Task: estimate the LC-ωPBE-D3(BJ)/SMD//B3LYP-D4 with no outer waters result for the aqueous half-reaction [Pt(OH)5(H2O)]⁻ + 2 H⁺ + 2 e⁻ ⇌ [Pt(OH)3(H2O)]⁻ + 2 H2O (remark: the same calculation in ωB97M-V/SMD missed its lab check; the method's mean absolute error on like measurements is 0.44 V).
Answer: standard reduction potential vs SHE 0.91 V

Task: estimate the r2SCAN-D4/SMD//B3LYP-D4 with no outer waters result for the aqueous half-reaction [MoO2Cl2(H2O)2] + H⁺ + e⁻ ⇌ [MoOCl2(OH)(H2O)2] (remark: the same calculation in ωB97M-V/SMD missed its lab check; the method's mean absolute error on like measurements is 0.26 V).
Answer: standard reduction potential vs SHE 0.07 V

Task: estimate the ωB97M-V/SMD//B3LYP-D4 with 12 explicit outer waters result for the aqueous half-reaction [RuO2(OH)(H2O)2]⁺ + H2O + 2 e⁻ ⇌ [Ru(OH)5(H2O)]⁻ (remark: the method's mean absolute error on like measurements is 0.19 V; a closed shell was kept, though an open one is lower).
Answer: standard reduction potential vs SHE 1.20 V

Task: estimate the ωB97M-V/C-PCM//B3LYP-D4 with no outer waters and a literature proton hydration energy result for the aqueous half-reaction [TiO(H2O)5]²⁺ + e⁻ ⇌ [Ti(OH)2(H2O)4]⁺ (remark: the same calculation in ωB97M-V/SMD missed its lab check).
Answer: standard reduction potential vs SHE 0.57 V

Task: estimate the r2SCAN-D4/SMD//B3LYP-D4 with 12 explicit outer waters result for the aqueous half-reaction [RuOF3(OH)(H2O)] + 2 e⁻ ⇌ [RuF3(OH)3]²⁻ (remark: the method's mean absolute error on like measurements is 0.30 V; a closed shell was kept, though an open one is lower).
Answer: standard reduction potential vs SHE 1.15 V

Task: estimate the ωB97M-V/SMD//B3LYP-D4 with 12 explicit outer waters result for the aqueous half-reaction [Cu(C3H4N2)2(H2O)4]²⁺ + e⁻ ⇌ [Cu(C3H4N2)2]⁺ + 4 H2O (ligand, in any protonation state: pyrazole) (remark: the method's mean absolute error on like measurements is 0.19 V).
Answer: standard reduction potential vs SHE 0.15 V

Task: estimate the r2SCAN-D4/SMD//B3LYP-D4 with no outer waters and a literature proton hydration energy result for the aqueous half-reaction [MoOF(OH)2(H2O)2] + e⁻ ⇌ [MoF(OH)4(H2O)]⁻ (remark: the same calculation in ωB97M-V/SMD missed its lab check; the method's mean absolute error on like measurements is 0.26 V).
Answer: standard reduction potential vs SHE -1.06 V

Q: What does r2SCAN-D4/SMD//B3LYP-D4 with no outer waters give for the 2-electron reduction of aqueous [Pd(OH)$_5$(H$_2$O)]⁻ to [Pd(OH)$_3$(H$_2$O)]⁻ with uptake of 2 H⁺ and loss of 2 H$_2$O (remark: the same calculation in ωB97M-V/SMD missed its lab check; the method's mean absolute error on like measurements is 0.26 V)?
A: The standard reduction potential vs SHE is 1.00 V.

Q: What does LC-ωPBE-D3(BJ)/SMD//B3LYP-D4 with no outer waters give for the aqueous half-reaction [Ce(OH)4(H2O)2] + H⁺ + e⁻ ⇌ [Ce(OH)3(H2O)3] (remark: the same calculation in ωB97M-V/SMD missed its lab check; the method's mean absolute error on like measurements is 0.44 V)?
A: The standard reduction potential vs SHE is 1.29 V.

Q: What does PBE0-D3(BJ)/SMD//B3LYP-D4 with no outer waters and a literature proton hydration energy give for the aqueous half-reaction [Pd(OH)4(H2O)2] + 2 e⁻ ⇌ [Pd(OH)4]²⁻ + 2 H2O (remark: the same calculation in ωB97M-V/SMD missed its lab check; the method's mean absolute error on like measurements is 0.38 V)?
A: The standard reduction potential vs SHE is 0.76 V.

Q: What does r2SCAN-D4/SMD//B3LYP-D4 with no outer waters and a literature proton hydration energy give for the aqueous half-reaction [Co(NH3)2(H2O)4]³⁺ + e⁻ ⇌ [Co(NH3)2(H2O)4]²⁺ (remark: the same calculation in ωB97M-V/SMD missed its lab check; the method's mean absolute error on like measurements is 0.26 V)?
A: The standard reduction potential vs SHE is 1.23 V.

Task: estimate the ωB97M-V/SMD//B3LYP-D4 with no outer waters and a literature proton hydration energy result for the aqueous half-reaction [Cu(H2O)6]³⁺ + e⁻ ⇌ [Cu(H2O)6]²⁺ (remark: this method missed its lab check; the method's mean absolute error on like measurements is 0.49 V).
Answer: standard reduction potential vs SHE 3.80 V

Task: estimate the r2SCAN-D4/SMD//B3LYP-D4 with no outer waters and a literature proton hydration energy result for the aqueous [RuF(OH)$_2$(H$_2$O)$_3$]⁺/[RuF(OH)$_2$(H$_2$O)$_3$] redox couple (remark: the same calculation in ωB97M-V/SMD missed its lab check; the method's mean absolute error on like measurements is 0.26 V).
Answer: standard reduction potential vs SHE 0.15 V

Task: estimate the ωB97M-V/SMD//B3LYP-D4 with 12 explicit outer waters result for the aqueous half-reaction [Fe(C2H3O2)(H2O)5]²⁺ + e⁻ ⇌ [Fe(C2H3O2)(H2O)5]⁺ (ligand, in any protonation state: acetate) (remark: the method's mean absolute error on like measurements is 0.19 V).
Answer: standard reduction potential vs SHE 1.01 V

Task: estimate the ωB97M-V/SMD//B3LYP-D4 with 12 explicit outer waters plus a DLPNO-CCSD(T) correction found without them result for the aqueous half-reaction [SnF4(H2O)2] + 2 e⁻ ⇌ [SnF4]²⁻ + 2 H2O (remark: the method's mean absolute error on like measurements is 0.09 V).
Answer: standard reduction potential vs SHE -0.27 V

Task: estimate the DLPNO-CCSD(T)/CBS//B3LYP-D4 plus ωB97M-V/SMD solvation with no outer waters and a literature proton hydration energy result for the aqueous half-reaction [Sn(H2PO4)(OH)3(H2O)2] + 2 e⁻ ⇌ [Sn(HPO4)(OH)2]²⁻ + 3 H2O (ligand, in any protonation state: phosphate) (remark: the same calculation in ωB97M-V/SMD missed its lab check; the method's mean absolute error on like measurements is 0.29 V).
Answer: standard reduction potential vs SHE -0.10 V

Q: What does DLPNO-CCSD(T)/CBS//B3LYP-D4 plus ωB97M-V/SMD solvation with no outer waters and a literature proton hydration energy give for the aqueous half-reaction [Au(C2O4)(H2O)2]⁺ + 2 e⁻ ⇌ [Au(C2O4)(H2O)]⁻ + H2O (ligand, in any protonation state: oxalate) (remark: the same calculation in ωB97M-V/SMD missed its lab check; the method's mean absolute error on like measurements is 0.29 V)?
A: The standard reduction potential vs SHE is 1.34 V.

Task: estimate the r2SCAN-D4/SMD//B3LYP-D4 with no outer waters result for the aqueous half-reaction [SeO4]²⁻ + 2 H⁺ + 2 e⁻ ⇌ [SeO3]²⁻ + H2O (remark: the same calculation in ωB97M-V/SMD missed its lab check; the method's mean absolute error on like measurements is 0.26 V).
Answer: standard reduction potential vs SHE 0.52 V

Q: What does ωB97M-V/C-PCM//B3LYP-D4 with no outer waters give for the aqueous half-reaction [CrO2F4]²⁻ + 3 H⁺ + 3 e⁻ ⇌ [CrF4(OH)(H2O)]²⁻ (remark: the same calculation in ωB97M-V/SMD missed its lab check)?
A: The standard reduction potential vs SHE is 1.86 V.

Q: What does PBE0-D3(BJ)/SMD//B3LYP-D4 with no outer waters give for the aqueous half-reaction [Ir(OH)4(H2O)2] + H⁺ + e⁻ ⇌ [Ir(OH)3(H2O)3] (remark: the same calculation in ωB97M-V/SMD missed its lab check; the method's mean absolute error on like measurements is 0.38 V)?
A: The standard reduction potential vs SHE is 0.51 V.

Task: estimate the PBE0-D3(BJ)/SMD//B3LYP-D4 with 12 explicit outer waters result for the one-electron reduction of [MoO$_2$(OH)(H$_2$O)$_3$]⁺ to [MoO(OH)$_2$(H$_2$O)$_3$]⁺ with uptake of one H⁺ in water (remark: the method's mean absolute error on like measurements is 0.19 V).
Answer: standard reduction potential vs SHE 0.20 V

Task: estimate the r2SCAN-D4/SMD//B3LYP-D4 with 12 explicit outer waters result for the aqueous half-reaction [Co(OH)4(H2O)2]⁻ + e⁻ ⇌ [Co(OH)4]²⁻ + 2 H2O (remark: the method's mean absolute error on like measurements is 0.30 V).
Answer: standard reduction potential vs SHE 0.02 V

Task: estimate the PBE0-D3(BJ)/SMD//B3LYP-D4 with no outer waters and a literature proton hydration energy result for the aqueous half-reaction [MoO2F3(H2O)]⁻ + e⁻ ⇌ [MoOF3(OH)2]²⁻ (remark: the same calculation in ωB97M-V/SMD missed its lab check; the method's mean absolute error on like measurements is 0.38 V).
Answer: standard reduction potential vs SHE -0.55 V

Q: What does r2SCAN-D4/SMD//B3LYP-D4 with no outer waters and a literature proton hydration energy give for the aqueous half-reaction [MoO3F(OH)]²⁻ + H2O + e⁻ ⇌ [MoO2F(OH)3]³⁻ (remark: the same calculation in ωB97M-V/SMD missed its lab check; the method's mean absolute error on like measurements is 0.26 V)?
A: The standard reduction potential vs SHE is -2.22 V.